HSE06 ΔSCF on r2SCAN geometries gives a hydroxyl's O at interstitial H (charge +1) in amorphous InGaZnO$_{4}$ cooled from the melt at 3 K/ps (remark: a learned potential made the glass; without the cell's charged background, about 0.2 eV higher per unit of positive charge; some sites include a lasting rearrangement of the glass) a core-level O 1s binding-energy shift (relative to its element's mean in the defect-free film, mean over the 3 sites where it's bonded to 1 In and 1 Zn) of 0.98 eV and a core-level O 1s binding-energy shift (relative to its element's mean in the defect-free film, mean over the 4 sites where it's bonded to 1 In and 2 Zn) of 1.31 eV.
HSE06 ΔSCF on r2SCAN+rVV10 geometries predicts that an O atom (in C9H17HfN2O3; bonded to C and O) of the adsorbed product of the step O-Hf(C5H5)(NMe2)2* + O3 → O-Hf(NMe2)2(C5H5O3)* (earlier: HfCp(NMe2)3 binds at O-H and loses NMe2 as HNMe2) on (101) surface of α-cristobalite SiO$_{2}$ with a single-silanol density of 4.9 nm⁻² (surface concentration Γ = 0.61 nm⁻²) (remark: not checked against measurements; the product may have lower forms; less sure, as electrons probably drifted into a level that the hole pulls down) has a core-level O 1s binding-energy shift (relative to O bonded to O in gaseous O3) of -2.68 eV.
HSE06 ΔSCF gives an O atom (bonded to 2 Si at 1.59 to 1.84 Å with an angle of 90°; 0.0 Å from the defect's centre; 2.6 Å into the amorphous SiO2 from the interface) at an O dangling bond (backed by one Si) (charge -1; 2.6 Å into the amorphous SiO2 from the interface) in a stack of Si(001) with an overlayer of SiO$_{2}$ (model 2) (remark: atoms' shifts narrowly missed their lab check; one small model of the interface) a core-level O 1s binding-energy shift (relative to the mean line inside the amorphous SiO2 without the defect) of -3.21 eV.
HSE06 ΔSCF gives an O atom (bonded to 1 H at 0.97 Å and 2 Hf at 2.19 Å; bonded to the added H; 0.7 Å into the monoclinic HfO2 from the interface) at an O vacancy with added 2 H (charge +4; 1.6 Å into the monoclinic HfO2 from the interface) in a stack of amorphous SiO$_{2}$ with a monoclinic HfO$_{2}$(001) overlayer (remark: atoms' shifts narrowly missed their lab check; one small model of the interface; the passivant doesn't stay bonded at the defect) a core-level O 1s binding-energy shift (relative to the mean line inside the monoclinic HfO2 without the defect) of 3.03 eV.
r2SCAN ΔSCF predicts that substitutional S on the O site in bixbyite indium oxide (Ia$\bar{3}$) (charge 0, atom: O with 4 In at 2.11 to 2.25 Å, 4.3 Å from the defect) (remark: such values missed their lab check) has a core-level O 1s binding-energy shift (relative to the perfect crystal) of 0.25 eV, an initial-state part of the O 1s shift (relative to the perfect crystal) of 0.21 eV and a final-state (screening) part of the O 1s shift (relative to the perfect crystal) of 0.04 eV.
r2SCAN ΔSCF on r2SCAN+rVV10 geometries gives an O atom (in H2O4Ru; bonded to H and Ru, and to Si of the surface; one of 2 alike) of reacted RuO4 (split into Ru (on Si), 2 × OH (with H from the slab, on Si) and 2 × O (on Si)) on hydrogen-passivated Si(111) surface with one H per outermost Si atom (surface concentration Γ = 0.87 nm⁻²) (remark: not checked against measurements; other products may be lower) a core-level O 1s binding-energy shift (relative to O bonded to Ru in gaseous RuO4) of -1.80 eV, an initial-state part of the O 1s shift (relative to O bonded to Ru in gaseous RuO4) of -1.15 eV and a final-state (screening) part of the O 1s shift (relative to O bonded to Ru in gaseous RuO4) of -0.65 eV.
PBEsol ΔSCF on HSE06 geometries predicts that an O atom (bonded to 1 Ga at 1.89 Å, 1 Zn at 1.93 Å and 1 W at 1.97 Å; bonded to the added W; 1.9 Å into the amorphous InGa3Zn2O8 from the interface) at W on Ga's site with added H (charge +3; spin moment 1 μB; 2.7 Å into the amorphous InGa3Zn2O8 from the interface) in a stack of amorphous Al$_{2}$O$_{3}$ film on amorphous InGa$_{3}$Zn$_{2}$O$_{8}$ (remark: atoms' shifts narrowly missed their lab check; one small model of the interface; the mean of any spin-split line; includes a wider rearrangement of the stack; a lower structure may be missing) has a core-level O 1s binding-energy shift (relative to the mean line inside the amorphous InGa3Zn2O8 without the defect) of 1.35 eV.
r2SCAN ΔSCF gives an O atom (of a hydroxyl; neighbours In at 2.17 Å (which has 5 O), Zn at 2.26 Å (6 O), In at 2.27 Å (5 O); H at 0.971 Å; 0.97 Å from the defect) at interstitial H (charge +1; as a hydroxyl; nearest metals In at 2.5 Å, In at 2.6 Å, Zn at 2.7 Å, In at 2.8 Å and Zn at 2.8 Å) in amorphous In-Ga-Zn-O (In:Ga:Zn = 1:1:2) (remark: a learned potential made the glass; without the cell's charged background, about 0.2 eV higher per unit of positive charge) a core-level O 1s binding-energy shift (relative to its element's mean in the defect-free film) of 1.35 eV.